First-principles data

Calculations on Y on Al's site next to Y on Al's site in wurtzite AlN [P63mc] (charge -1, spin 1/2, about Cs symmetry, nucleus: N with 3 Al at 1.82 to 1.86 Å and 1 Y at 2.17 Å, 2.17 Å from the atom with the most spin, mean of 2 alike) with PBEsol on HSE06 geometries yield an isotropic part of the nitrogen-14 hyperfine tensor of 16.0 MHz, a ¹⁴N anisotropic hyperfine constant b (A∥ = a + 2b) of 0.70 MHz, a C_Q(¹⁴N) of -1.24 MHz and a net unpaired spin inside the atomic Voronoi polyhedron of 0.030 electrons.